Simulation summary

Within PBEsol ΔSCF on r2SCAN+rVV10 geometries, a C atom (in C12H10Mo; bonded to H, 2 C and Mo, and to Ru of the surface) of reacted Mo(C6H6)2 (split into C12H10Mo (on Ru) and 2 × H (on Ru)) on bare (0001)-oriented ruthenium surface (0.99 nm⁻² coverage) (remark: its lab check passed, but had no case like this; other products may be lower) is found to have a C 1s core-level binding energy (CLBE, Fermi-level reference, aligned to one measured peak) of 284.27 eV. Within r2SCAN ΔSCF on r2SCAN+rVV10 geometries, a C atom (in C3H8N; bonded to 3 H and N; one of 2 alike) of reacted Hf(NEtMe)4 (split into C6H16HfN2 (on O and Si) and 2 × C3H8N (on Si)) on dried amorphous SiO2, with strained, exposed Si and 1.4 free OH per nm² (coverage 0.69 per nm²) (remark: its lab check passed, but had no case like this; one small patch, and a learned potential made the glass; the surface is metastable, as it has a lower form; other products may be lower) is found to have a C 1s core-level binding energy (CLBE, from the surface's pre-adsorption vacuum level, aligned to one measured peak) of 290.90 eV. A C atom (bonded to 3 H and O; one of 4 alike) of intact adsorbed Hf(OMe)4 on amorphous HfO<sub>2</sub> with 6.7 OH groups/nm² (0.84 nm⁻² coverage) was studied in HSE06 ΔSCF on r2SCAN+rVV10 geometries (remark: its lab check passed, but had no case like this; one small patch, and a learned potential made the glass), where its C 1s core-level binding energy (CLBE, from the surface's pre-adsorption vacuum level, aligned to one measured peak) equals 290.69 eV. Within HSE06 ΔSCF on r2SCAN+rVV10 geometries, a C atom (in C2H5Al; bonded to 3 H and C) of reacted AlEt3 (split into C2H5Al (on O) and 2 × C2H5 (on Al)) on bare (0001) surface of α-Al<sub>2</sub>O<sub>3</sub> (0.73 nm⁻² coverage) (remark: its lab check passed, but had no case like this; other products may be lower) is found to have a C 1s core-level binding energy (CLBE, from the surface's pre-adsorption vacuum level, aligned to one measured peak) of 288.88 eV. A C atom (in C10H24MoN3; bonded to 3 H and N; one of 2 alike) of reacted Mo(NtBu)2(NMe2)2 (split into C10H24MoN3 (on Mo) and C2H6N (on Mo)) on bare Mo(110) (coverage 0.65 per nm²) was studied in r2SCAN ΔSCF on r2SCAN+rVV10 geometries (remark: its lab check passed, but had no case like this; other products may be lower), where its C 1s core-level binding energy (CLBE, Fermi-level reference, aligned to one measured peak) equals 285.49 eV. Within HSE06 ΔSCF on r2SCAN+rVV10 geometries, a C atom (bonded to F and 2 C, and to Zn of the surface) of intact adsorbed hexafluorobutadiene on bare a-InGaZnO<sub>4</sub> surface (0.86 nm⁻² coverage) (remark: its lab check passed, but had no case like this; one small patch, and a learned potential made the glass; a bond of the surface opens) is found to have a C 1s core-level binding energy (CLBE, from the surface's pre-adsorption vacuum level, aligned to one measured peak) of 292.23 eV. Within PBEsol ΔSCF on r2SCAN+rVV10 geometries, a C atom (in C2H5Zn; bonded to 2 H, C and Zn) of reacted ZnEt2 (split into C2H5Zn (on Ir) and C2H5 (on Ir)) on Ir(111) surface with a 1/4 ML (2×2) oxygen overlayer in fcc hollow sites (0.98 nm⁻² coverage) (remark: its lab check passed, but had no case like this; other products may be lower) is found to have a C 1s core-level binding energy (CLBE, Fermi-level reference, aligned to one measured peak) of 282.96 eV. Within PBEsol ΔSCF on r2SCAN+rVV10 geometries, a C atom (in C4H11NSi; bonded to 3 H and C; one of 2 alike) of the adsorbed product of the step N-SiH2(NEt2)* + H → N-SiH2(NEtCHMe)* + H2 (earlier: SiH2(NEt2)2 binds at N-H and loses NEt2 as HNEt2) on β-Si<sub>3</sub>N<sub>4</sub>(0001) (6.0 NH<sub>2</sub>/nm², 6.0 NH/nm²) (0.67 nm⁻² coverage) (remark: its lab check passed, but had no case like this; the product may have lower forms) is found to have a C 1s core-level binding energy (CLBE, from the surface's pre-adsorption vacuum level, aligned to one measured peak) of 289.33 eV. Within RPBE ΔSCF on r2SCAN+rVV10 geometries, a C atom (bonded to 3 H and Al; one of 4 alike) of gaseous chlorodimethylaluminium dimer ([AlMe2Cl]2) (isolated-molecule calculation) (remark: its lab check passed, but lacked some of these elements) is found to have a C 1s binding energy (referenced to the vacuum level, calibrated to one measured line) of 289.50 eV and a C 1s CLS relative to C coordinated to 4 H in an isolated CH<sub>4</sub> molecule of -1.34 eV. Within r2SCAN ΔSCF on r2SCAN+rVV10 geometries, a C atom (bonded to 3 H and Si; one of 3 alike) of intact adsorbed SiMe3Cl on bare (110)-oriented tungsten surface (0.88 nm⁻² coverage) (remark: its lab check passed, but had no case like this; at best metastable, as a reacted form is lower) is found to have a C 1s core-level binding energy (CLBE, Fermi-level reference, aligned to one measured peak) of 284.38 eV. A C atom (in C8H24N4Zr; bonded to 3 H and N; one of 8 alike) of reacted Zr(NMe2)4 (split into C6H18ClN3Zr (with Cl from the slab, with no bond to the surface) and C2H6N (on Si)) on Si(100)-(2×1), with one Cl on each dimer atom (coverage 0.85 per nm²) was studied in PBEsol ΔSCF on r2SCAN+rVV10 geometries (remark: its lab check passed, but had no case like this; other products may be lower), where its C 1s core-level binding energy (CLBE, from the surface's pre-adsorption vacuum level, aligned to one measured peak) equals 290.96 eV. Within PBEsol ΔSCF on r2SCAN+rVV10 geometries, a C atom (bonded to H and C, and to Si of the surface; one of 2 alike) of intact adsorbed C2H2 on pristine NiSi(010) in the Pnma setting with b as the smallest lattice parameter (0.89 nm⁻² coverage) (remark: its lab check passed, but had no case like this; the thin slab distorts; the surface is metastable, as it has a lower form) is found to have a C 1s core-level binding energy (CLBE, Fermi-level reference, aligned to one measured peak) of 283.35 eV. Within RPBE ΔSCF on r2SCAN+rVV10 geometries, a C atom (bonded to 2 H, N and C; one of 2 alike) of intact adsorbed trimethyl(pyrrolidino)silane on TiN(100) (clean surface) (0.86 nm⁻² coverage) (remark: its lab check passed, but had no case like this; the hole is probably overscreened in this small cell) is found to have a C 1s core-level binding energy (CLBE, Fermi-level reference, aligned to one measured peak) of 287.01 eV. A C atom (bonded to 2 H, C and As; one of 3 alike) of gaseous triethylarsine (AsEt3) (isolated-molecule calculation) was studied in PBEsol ΔSCF on r2SCAN+rVV10 geometries (remark: its lab check passed, but lacked some of these elements), where its C 1s binding energy (referenced to the vacuum level, calibrated to one measured line) equals 290.04 eV and its C 1s CLS relative to C coordinated to 4 H in an isolated CH<sub>4</sub> molecule equals -0.80 eV.